GGA-PBEsol run on titanium tin sulfide TiSnS4 [I-4] finished: directionally averaged hole effective mass (harmonic mean) = 0.767 m0, GH = 11.05 GPa, aggregate Young's modulus Y (VRH) = 27.49 GPa, elastic stiffness c11 = 24.91 GPa, elastic stiffness c12 = 7.38 GPa
GGA-PBE run on CsKAgGaCl6 [P42/mmc] (remark: doubtful: the gap is so narrow that the bands may be inverted) finished: directionally averaged hole effective mass (harmonic mean) = 0.663 m0
GGA-PBEsol run on SnGeSi2O8 [Imm2], +2% biaxial strain in the (001) plane, other dimensions held finished: directionally averaged hole effective mass (harmonic mean) = 1.398 m0, strain energy Es = 9.464 meV/atom, average in-plane stress (tensile positive) = 8.181 GPa
GGA-PBEsol run on CaPbS2 [R-3m] finished: directionally averaged hole effective mass (harmonic mean) = 0.312 m0
GGA-PBE run on ordered Cs0.5Rb0.5GeCl3 [P4/mmm] finished: directionally averaged hole effective mass (harmonic mean) = 0.068 m0
SCAN run on indium scandium gallium nitride In2Sc4GaN7 [Imm2] finished: directionally averaged hole effective mass (harmonic mean) = 0.637 m0
GGA-PBE run on SrCaZr2O6 [P4/mmm] (remark: doubtful) finished: directionally averaged hole effective mass (harmonic mean) = 1.248 m0
GGA-PBEsol run on sodium iron oxide Na2FeO3 [Cmc21], +0.5% biaxial strain parallel to (001) (remark: doubtful: the gap is so narrow that the bands may be inverted) finished: directionally averaged hole effective mass (harmonic mean) = 1.912 m0